Computed values

Hf2CdN in No. 194
functional: the bands' velocities (r²SCAN, with PBEsol's spin-orbit correction)
r²SCAN intraband plasma frequency with spin-orbit coupling correction, if any: 3.99 eV

D03 Ta3W in No. 225
functional: the bands' velocities (r²SCAN, with PBEsol's spin-orbit correction)
r²SCAN intraband plasma frequency with spin-orbit coupling correction, if any: 8.16 eV

Tl5Pb4 in No. 139
functional: the bands' velocities (r²SCAN, with PBEsol's spin-orbit correction)
r²SCAN intraband plasma frequency with spin-orbit coupling correction, if any: 5.05 eV

SrLa2Te3 in No. 12, spin-orbit: if heavy
functional: the bands' velocities (r²SCAN, with PBEsol's spin-orbit correction)
r²SCAN intraband plasma frequency with spin-orbit coupling correction, if any: 3.36 eV

Hf2ZrC3 in No. 164
functional: the bands' velocities (r²SCAN, with PBEsol's spin-orbit correction)
r²SCAN intraband plasma frequency with spin-orbit coupling correction, if any: 3.33 eV

La2Th3 in No. 166
functional: the bands' velocities (r²SCAN, with PBEsol's spin-orbit correction)
r²SCAN intraband plasma frequency with spin-orbit coupling correction, if any: 3.81 eV

HfGeS in No. 129
functional: the bands' velocities (r²SCAN, with PBEsol's spin-orbit correction)
r²SCAN intraband plasma frequency with spin-orbit coupling correction, if any: 2.65 eV

Sc2GaSn3 in I41/amd
functional: the bands' velocities (r²SCAN, with PBEsol's spin-orbit correction)
r²SCAN intraband plasma frequency with spin-orbit coupling correction, if any: 4.51 eV